Simulation summary

La3Bi2Te [Immm], neutral Te interstitial, 30-atom cell by r²SCAN -> near-Fermi-level density of states (DOS, window half-width ≈ 0.4 eV) 0.331 states/eV per atom
Ni2TeSe3, neutral Te vacancy (V_Te) in a sheet, 36-atom cell by PBEsol -> near-Fermi-level density of states (DOS, window half-width ≈ 0.4 eV) 0.429 states/eV per atom
CaLaNi4Ge2 [P-6m2] by r²SCAN -> near-Fermi-level density of states (DOS, window half-width ≈ 0.4 eV) 0.602 states/eV per atom
SrAg2Si2 [I4/mmm] by PBEsol -> near-Fermi-level density of states (DOS, window half-width ≈ 0.4 eV) 0.305 states/eV per atom
Zr4AuGe [P4/mcc] by r²SCAN -> near-Fermi-level density of states (DOS, window half-width ≈ 0.4 eV) 0.896 states/eV per atom
Co4NiCu [R3], neutral Ni antisite on the Co site (Ni_Co) (next to 8 Co, 2 Cu and 2 Ni), 24-atom cell by HISS (remark: doubtful: the cells may be in different spin or electronic states, so their differences needn't come from the stated change) -> near-Fermi-level density of states (DOS, window half-width ≈ 0.4 eV) 0.213 states/eV per atom, electron spin polarization in an energy window around EF -6.95 %, net μ_spin per cell 32.88 Bohr magnetons, maximum spin magnetic moment on a single atom 2.227 Bohr magnetons
HfTi2TaN4 [P3m1], Zr on the Ta site (Zr_Ta) (site 1 of 2), 25% Zr by MS1 -> near-Fermi-level density of states (DOS, window half-width ≈ 0.4 eV) 0.346 states/eV per atom
CaRu2Zn2B [P4/mmm], neutral B vacancy (V_B), 24-atom cell by r²SCAN+SOC -> near-Fermi-level density of states (DOS, window half-width ≈ 0.4 eV) 0.780 states/eV per atom